When Al1 B3 N4 in Cm (+1.6% uniaxial strain along [100]) is calculated with HSE06, the computed min. direct gap is 4.387 eV.

We ran DD-RSH-CAM on S1 Sb1 Se2 Zn1 in P1̄ and found that its computed min. direct gap is 1.295 eV.

When Ge1 Li2 Ra1 Se4 in I4̄2m (-0.8% biaxial strain in the (001) plane) is calculated with HSE06, the computed min. direct gap is 2.415 eV, the energy difference ΔE with respect to the unstrained lattice is 0.672 meV per atom and the mean biaxial stress (tension positive) is -0.504 GPa.

We ran PBEsol on RbLiS in P-6m2 (on the lattice of RbLiSe) and found that its computed min. direct gap is 2.156 eV.

When Ag1 Ba1 Na1 Pb1 Se4 in I4̄ is calculated with HISS, the computed min. direct gap is 1.685 eV and the hole effective mass (harmonic mean over directions) is 0.981 m0.

When Ac1 N4 P1 Zn2 in I4̄2m (+0.75% biaxial strain in the (100) plane) is calculated with HSE06, the computed min. direct gap is 3.049 eV.

We ran HSE06 on Au3 K1 S2 in P3̄m1 and found that its computed min. direct gap is 2.997 eV.

In experiments on MgF2 (P42/mnm) at ambient pressure, the band gap is 12.0 eV. We ran r²SCAN on PdF2-type MgF₂ (at 8 GPa) and found that its computed min. direct gap is 8.555 eV.

When C1 Ca1 N2 in P6₃/mmc is calculated with vdW-DF-cx, the computed min. direct gap is 3.600 eV.

When As1 Cd1 N1 Th1 in R3̄m (-0.75% uniaxial strain along [11-20]) is calculated with revPBE0+SOC, the computed min. direct gap is 1.735 eV, the energy difference ΔE with respect to the unstrained lattice is 0.468 meV per atom and the uniaxial tensile stress (negative in compression) is -0.942 GPa.

We ran r²SCAN on La2 O1 Te2 in Ibam and found that its computed min. direct gap is 1.010 eV.

When InCdF3 in Pm-3m is calculated with HSE06, the computed min. direct gap is 4.364 eV.

When Fr2AgSbBr2Cl4 in I4/mmm is calculated with HISS, the computed min. direct gap is 3.452 eV.

When Cl2 I1 Na1 in C2/c is calculated with PBEsol, the computed min. direct gap is 1.699 eV.

When CaGa2SiN4 in I-42m (at 12 GPa) is calculated with r²SCAN, the computed min. direct gap is 2.800 eV.

When Pt4 S3 Se5 in P3m1 is calculated with r2SCAN+D3(BJ) (remark: doubtful: the gap is so narrow that the bands may be crossed or inverted), the computed min. direct gap is 0.641 eV.

When gamma-P₃N₅ is calculated with PBEsol, the computed min. direct gap is 3.175 eV.

We ran r²SCAN on Cs1 H5 K2 Na2 in C2/m and found that its computed min. direct gap is 3.145 eV.

When Al6 As5 Ga1 Sb2 in R3m is calculated with HSE06, the computed min. direct gap is 0.963 eV.

We ran TPSSh on O5 Pb1 Ti2 in Pmmn (at 3 GPa) and found that its computed min. direct gap is 3.047 eV.

When Cs4AuHCl2 in P2/m (+0.5% uniaxial strain along [010]) is calculated with DD-RSH-CAM, the computed min. direct gap is 4.952 eV.

When Hf1 S2 Se4 Zr2 in P3m1 is calculated with LDA, the computed min. direct gap is 0.849 eV.

When Mg1 S2 Te1 Zn2 in P3m1 is calculated with HSE06, the computed min. direct gap is 1.497 eV.

We ran HSE06 on Ga1 Nb1 O4 in I4̄m2 and found that its computed min. direct gap is 3.471 eV.